compound	space group	case	lab value	functional	remark	result
15R-carborundum	-	+1.6% uniaxial strain parallel to [11-20]	unstrained SiC (3C, F-43m): smallest direct gap 6.0 eV (298 K)	HSE06	-	theoretical minimum direct band gap 4.240 eV; strain energy Es 3.968 meV atom⁻¹; σ (uniaxial, tension positive) 7.650 GPa
cubic Hf1 Pt1 Zn2	Fm-3m	-	-	MACE-MPA-0 (machine-learned potential)	-	K0 140 GPa
orthorhombic In1 Mg1 Sc2	Cmcm	-	-	PBEsol	-	average volume per atom 21.8 Å^3/atom
orthorhombic Al2 Ba2 Ge1 Si1 Zn4	Amm2	-1.5% uniaxial strain parallel to [001]	-	LDA	-	average volume per atom 20.2 Å^3/atom
trigonal S5 Sn3 Te1	P3m1	lattice parameters set to Zr3S5Te values	-	rVV10	-	near-Fermi-level density of states (DOS, window half-width ≈ 0.2 eV) 0.272 states/eV per atom
tetragonal Cu2 Li1 S4 Sb1	I-42m	-	-	HSE06	without LO-TO splitting	highest Γ-point phonon frequency 368 cm^-1
monoclinic Cd3 S1 Se3 Te1 Zn2	Cm	-1% uniaxial strain parallel to [010]	-	r²SCAN	-	lowest ω_opt(Γ) (< 0 if imaginary) 32.06 cm^-1
monoclinic Cd3 Hg3 Se2 Te4	Cm	-	-	Stillinger-Weber (force field)	-	average volume per atom 31.7 Å^3/atom